MnRh2Cu6 (C2/m)
functional: SevenNet-0 (machine-learned potential)
bulk modulus B: 135 GPa

iron manganese silicide FeMn2Si2 (Immm, no. 71), lattice parameters set to FeTi2Si2 values
functional: GGA-PBEsol
bulk modulus B: 82 GPa